Calculated properties

Gallium-site tin (next to 1 P and 3 Sb) in Ga$_{8}$P$_{3}$As$_{2}$Sb$_{3}$ in P3m1 (substituted fraction x = 1/24) was studied in DFT-LDA (remark: doubtful: it includes the strain energy of another functional's geometry), where its substitution energy E$_{sub}$ equals 1.28 eV.
Within r2SCAN meta-GGA, indium-site zinc in Ti$_{4}$InSnC$_{2}$ in P$\bar{6}$m2 (substituted fraction x = 1/4) (remark: doubtful) is found to have a substitution energy E$_{sub}$ of 0.48 eV.
Phosphorus-site tin (site 4 of 4) in InAl$_{2}$BP$_{4}$ in Pm (substituted fraction x = 1/16) was studied in SevenNet-0 (machine-learned potential), where its substitution energy E$_{sub}$ equals 0.67 eV.
Within vdW-DF-cx, Co substituting for Ni in O1-NiO2 in P-3m1 (1 in 9) (remark: doubtful: it includes the strain energy of another functional's geometry) is found to have a substitution energy E$_{sub}$ of -0.48 eV.
Within GGA-PBEsol, Ga substituting for Hg in Cu2HgSiSe2Te2 in Fmm2 (1 in 4) is found to have a substitution energy E$_{sub}$ of 0.09 eV.
Within PET-OMat-S (machine-learned potential), Sb substituting for Cd in CdCr2S4 in I41/amd (1 in 4) is found to have a substitution energy E$_{sub}$ of 1.92 eV.
Cadmium-site sodium (site 3 of 3) in CuCd$_{6}$InO$_{8}$ in P$\bar{4}$2m (substituted fraction x = 1/12) was studied in r2SCAN meta-GGA, where its substitution energy E$_{sub}$ equals -0.63 eV.
Hf substituting for Sn in Ba3Sn2O7 in I4/mmm (1 in 4) was studied in GGA-PBEsol, where its substitution energy E$_{sub}$ equals -5.65 eV.
Within TM, indium-site germanium (next to 2 As, 1 P and 1 Sb) in In$_{8}$PAs$_{6}$Sb in Fmm2 (substituted fraction x = 1/16) (remark: doubtful: it includes the strain energy of another functional's geometry) is found to have a substitution energy E$_{sub}$ of 0.91 eV.
Zinc-site indium in HgZnSe$_{2}$ in I$\bar{4}$2d (substituted fraction x = 1/8) was studied in GGA-PBEsol, where its substitution energy E$_{sub}$ equals 0.75 eV.
Selenium-site antimony (site 4 of 7) in HfSn$_{3}$SSe$_{7}$ in P3m1 (substituted fraction x = 1/21) was studied in PET-OMat-S+D3(BJ) (machine-learned potential), where its substitution energy E$_{sub}$ equals 1.50 eV.
Within rev-vdW-DF2, lead-site silicon in orthorhombic PbO (substituted fraction x = 1/16) (remark: doubtful: it includes the strain energy of another functional's geometry) is found to have a substitution energy E$_{sub}$ of -0.94 eV.
Silver-site gold in AgC$_{4}$N$_{3}$ in Ima2 (substituted fraction x = 1/6) was studied in r2SCAN+D3(BJ), where its substitution energy E$_{sub}$ equals 0.64 eV.
Within PET-OMat-S (machine-learned potential), selenium-site phosphorus (2-fold site) in PtTeSe$_{4}$ in C2/m (substituted fraction x = 1/24) (remark: doubtful: it includes the strain energy of another functional's geometry) is found to have a substitution energy E$_{sub}$ of 0.33 eV.
Within GGA-PBEsol, tantalum-site hafnium (site 1 of 2) in Ta$_{3}$Mo$_{13}$ in Amm2 (substituted fraction x = 1/6) is found to have a substitution energy E$_{sub}$ of 0.25 eV.
Within HSE06 hybrid DFT, Ga substituting for Sn in BaIn2Ir4Sn4 in I-42m (1 in 12) (remark: doubtful: it includes the strain energy of another functional's geometry) is found to have a substitution energy E$_{sub}$ of 0.51 eV.
Within optB88-vdW, Bi substituting for Sn (site 1 of 2) in SrCaSn2Te4 in P2/m (1 in 8) (remark: doubtful: it includes the strain energy of another functional's geometry) is found to have a substitution energy E$_{sub}$ of 1.25 eV.
Within r2SCAN meta-GGA, copper-site zinc in Ca$_{4}$Cu in Cc (substituted fraction x = 1/6) is found to have a substitution energy E$_{sub}$ of -0.44 eV.
Titanium-site germanium in B11 TiAu in P4/nmm (substituted fraction x = 1/16) was studied in r2SCAN meta-GGA, where its substitution energy E$_{sub}$ equals 1.02 eV.
Germanium-site manganese (site 3 of 3) in CaGe$_{2}$O$_{5}$ in P$\bar{1}$ (substituted fraction x = 1/8) was studied in DFT-LDA (remark: doubtful: it includes the strain energy of another functional's geometry), where its substitution energy E$_{sub}$ equals 1.22 eV.
Within HSE06 hybrid DFT, bismuth-site tin in Sc$_{2}$Zr$_{2}$BiAs in I4mm (substituted fraction x = 1/5) is found to have a substitution energy E$_{sub}$ of -0.07 eV.
Within SevenNet-0 (machine-learned potential), copper-site silver (4-fold site) in La$_{2}$PdCu$_{3}$Al$_{4}$ in C222 (substituted fraction x = 1/9) is found to have a substitution energy E$_{sub}$ of 0.13 eV.
Within AM05, Ta substituting for Ru in Ru2B3 in P63/mmc (1 in 16) (remark: doubtful: it includes the strain energy of another functional's geometry) is found to have a substitution energy E$_{sub}$ of 0.37 eV.
Within AM05, zinc-site silver (site 2 of 3) in Ca$_{5}$Zn$_{3}$ in Fmmm (substituted fraction x = 1/12) (remark: doubtful: it includes the strain energy of another functional's geometry) is found to have a substitution energy E$_{sub}$ of -0.24 eV.
Sulfur-site tellurium in rock-salt YS (substituted fraction x = 1/16) was studied in DFT-LDA, where its substitution energy E$_{sub}$ equals 2.49 eV.
Within GGA-PBEsol, Se substituting for Te in Pt2AuTe3 in P-3m1 (1 in 18) is found to have a substitution energy E$_{sub}$ of -0.01 eV.
Scandium-site zirconium in Sc$_{2}$AgSi$_{2}$ in P4/mbm (substituted fraction x = 1/12) was studied in HSE06 hybrid DFT (remark: doubtful: it includes the strain energy of another functional's geometry), where its substitution energy E$_{sub}$ equals -0.13 eV.
Phosphorus-site chlorine in Y$_{8}$GeP$_{3}$Se$_{4}$ in R$\bar{3}$m (substituted fraction x = 1/6) was studied in HSE06 hybrid DFT (remark: doubtful: it includes the strain energy of another functional's geometry), where its substitution energy E$_{sub}$ equals 1.21 eV.
Na substituting for Ca in SrCaSn2O6 in Pmn21 (1 in 4) was studied in MACE-MPA-0 (machine-learned potential), where its substitution energy E$_{sub}$ equals 3.89 eV.
Within PET-OMAD-S (machine-learned potential), sulfur-site chlorine (next to 3 Sn) in a sheet of TaSn$_{2}$S$_{4}$Se$_{2}$ (substituted fraction x = 1/12) is found to have a substitution energy E$_{sub}$ of -0.65 eV.
Sb substituting for Ge (10-fold site) in HfTi3Ge2Si6 in C2 (1 in 6) was studied in GGA-PBEsol, where its substitution energy E$_{sub}$ equals 0.74 eV.
Ag substituting for In in Sr2AuIn6 in P-3m1 (1 in 36) was studied in PET-OMAD-S (machine-learned potential), where its substitution energy E$_{sub}$ equals 0.23 eV.